Compound, Case, Method, Remark, Result
a-InGaZnO (In:Ga:Zn = 5:1:6), "O atom (bonded to 1 Ga and 3 Zn; 2.60 Å from the defect) at interstitial H (charge -1; as a hydroxyl; nearest metals Zn at 2.5 Å, In at 2.6 Å, In at 2.6 Å, Ga at 2.7 Å and Zn at 2.9 Å)", r2SCAN meta-GGA, "such values missed their lab check; a learned potential made the glass; it may ionize in a larger cell; metals trap two of the electrons, and in HSE06 such forms are almost never as stable as charge +1", quadrupole coupling C_Q of ¹⁷O -2.68 MHz; field-gradient asymmetry η 0.33
an isolated pair of neutral S and Sb atoms, lowest electronic state found, scalar-relativistic r2SCAN, -, highest occupied orbital energy (2 Å apart) -4.36 eV; highest occupied orbital energy (2.2 Å apart) -4.76 eV
the aqueous cleavage of the Ge-Ge bond of GeH2(GeH3)-GeH3 (a cluster model of germanium) by water (helped by NH3), "3 further explicit waters, etchant at 1 mol/L, direct path with no adduct", LC-ωPBE-D3(BJ)/SMD//B3LYP-D4, this method missed its lab check; the change with temperature is unreliable; ωB97M-V's barriers for Ge and SiGe are far above those from measured etch rates, "log10 of the Eyring rate per bond in s⁻¹ (80 °C, 1 mol/L of etchant) -10.2"
"a-InGaZnO₄ (low density, 4.75 g/cc)", "Ga atom (bonded to 4 O; 3.27 Å from the defect) at an O vacancy (charge 0; the missing O was bonded to 1 In and 2 Ga; nearest metals In at 1.6 Å, Ga at 1.6 Å, Ga at 2.5 Å, Ga at 3.3 Å and Ga at 3.6 Å)", r2SCAN meta-GGA, not checked against measurements; a learned potential made the glass; includes a lasting rearrangement of the glass; with the core hole its sign may differ, initial-state Ga 1s binding-energy shift (relative to its element's mean in the defect-free film) -0.36 eV; initial-state Ga 1s binding-energy shift (relative to the same atom without the defect) -0.35 eV